compound & system & theory & remark & EA [eV] \\
\hline
ordered In$_{0.5}$Al$_{0.5}$Se & atomically thin sheet & revTPSS & doubtful & 3.96 \\